First-principles data

compound & space group & functional & calculated lowest direct bandgap [eV] \\
\hline
Tl2SiF6 & Fm-3m & r2SCAN & 5.37 \\